First-principles data

monoclinic NaSr$_{2}$CrF$_{8}$ (P2$_{1}$/c) by r2SCAN+U → average Bader charge of Na 0.91 e, average Bader charge of Sr 1.73 e, average Bader charge of Cr 2.05 e, average Bader charge of F -0.80 e
cubic Gd$_{2}$AgHg (Fm-3m) by r2SCAN meta-GGA → average Bader charge of Gd 1.42 e, average Bader charge of Ag -1.29 e, average Bader charge of Hg -1.56 e
tetragonal Ti$_{3}$Au$_{4}$Al (I4/mmm) by r2SCAN meta-GGA → average Bader charge of Ti 1.45 e, average Bader charge of Au -1.52 e, average Bader charge of Al 1.70 e
cubic UNi$_{4}$Zn (F-43m) by r2SCAN meta-GGA → average Bader charge of U 1.34 e, average Bader charge of Ni -0.37 e, average Bader charge of Zn 0.13 e
monoclinic FeNi$_{6}$Pt$_{2}$ (C2/m) by r2SCAN meta-GGA → average Bader charge of Fe 0.53 e, average Bader charge of Ni 0.07 e, average Bader charge of Pt -0.47 e
rhombohedral Ba$_{3}$Mo$_{2}$O$_{9}$ (R-3c) by r2SCAN meta-GGA → average Bader charge of Ba 1.65 e, average Bader charge of Mo 2.77 e, average Bader charge of O -1.17 e
orthorhombic NbV$_{2}$W$_{3}$Mo$_{6}$ (Cmmm) by r2SCAN meta-GGA → average Bader charge of Nb 0.37 e, average Bader charge of V 0.54 e, average Bader charge of W -0.10 e, average Bader charge of Mo -0.19 e
monoclinic Sc$_{2}$Mg$_{3}$Ga$_{3}$ (Pm) by r2SCAN meta-GGA → average Bader charge of Sc 1.31 e, average Bader charge of Mg 1.28 e, average Bader charge of Ga -2.15 e
orthorhombic molybdenum iron boride (Immm) by r2SCAN meta-GGA → average Bader charge of Mo 0.77 e, average Bader charge of Fe 0.07 e, average Bader charge of B -0.81 e
trigonal CaInPuBr$_{6}$ (P-31c) by r2SCAN+U → average Bader charge of Ca 1.57 e, average Bader charge of In 0.79 e, average Bader charge of Pu 1.95 e, average Bader charge of Br -0.72 e
cubic LiMg$_{2}$Rh (Fm-3m) by r2SCAN meta-GGA → average Bader charge of Li 0.83 e, average Bader charge of Mg 1.43 e, average Bader charge of Rh -3.69 e
PtCu7 (Fm-3m) by r2SCAN meta-GGA → average Bader charge of Pt -0.75 e, average Bader charge of Cu 0.11 e
hexagonal SrIr (P6$_{3}$/mmc) by r2SCAN meta-GGA → average Bader charge of Sr 1.34 e, average Bader charge of Ir -1.34 e
trigonal Sc$_{4}$Ir$_{2}$Cu$_{3}$ (P-3m1) by r2SCAN meta-GGA → average Bader charge of Sc 1.54 e, average Bader charge of Ir -2.15 e, average Bader charge of Cu -0.62 e
Hf6MnGe2 (P-62m) by r2SCAN meta-GGA → average Bader charge of Hf 0.99 e, average Bader charge of Mn -2.02 e, average Bader charge of Ge -1.95 e
triclinic CuNi$_{2}$Ti$_{3}$(PO$_{4}$)$_{6}$ (P1) by r2SCAN+U → average Bader charge of Cu 1.42 e, average Bader charge of Ni 1.47 e, average Bader charge of Ti 2.48 e, average Bader charge of P 3.90 e, average Bader charge of O -1.47 e
trigonal FrV$_{2}$SbO$_{8}$ (P-3) by r2SCAN meta-GGA → average Bader charge of Fr 0.94 e, average Bader charge of V 2.29 e, average Bader charge of Sb 3.20 e, average Bader charge of O -1.09 e
monoclinic Fr$_{4}$Sb$_{2}$Se$_{5}$ (Cm) by r2SCAN+rVV10 → average Bader charge of Fr 0.80 e, average Bader charge of Sb 0.81 e, average Bader charge of Se -0.96 e
tetragonal GdNi$_{2}$P$_{2}$ (I4/mmm) by r2SCAN meta-GGA → average Bader charge of Gd 1.60 e, average Bader charge of Ni -0.03 e, average Bader charge of P -0.77 e
monoclinic Ba$_{2}$YAg$_{5}$S$_{6}$ (C2/m) by r2SCAN meta-GGA → average Bader charge of Ag 0.34 e, average Bader charge of Ba 1.49 e, average Bader charge of Y 2.04 e, average Bader charge of S -1.12 e
tetragonal La$_{2}$Y$_{4}$Sb$_{3}$N$_{2}$ (I4/mmm) by r2SCAN+rVV10 → average Bader charge of La 1.52 e, average Bader charge of Y 1.66 e, average Bader charge of Sb -1.96 e, average Bader charge of N -1.91 e
monoclinic NaMoSiO$_{5}$ (C2/c) by r2SCAN+U → average Bader charge of Na 0.90 e, average Bader charge of Mo 2.77 e, average Bader charge of Si 3.32 e, average Bader charge of O -1.40 e
monoclinic Tl$_{3}$Ce$_{2}$MnS$_{6}$ (C2/m) by r2SCAN+rVV10 → average Bader charge of Tl 0.59 e, average Bader charge of Ce 1.93 e, average Bader charge of Mn 1.29 e, average Bader charge of S -1.15 e
monoclinic SrLa$_{3}$NiCoO$_{8}$ (Pm) by r2SCAN+U → average Bader charge of Sr 1.59 e, average Bader charge of La 2.11 e, average Bader charge of Ni 1.32 e, average Bader charge of Co 1.49 e, average Bader charge of O -1.34 e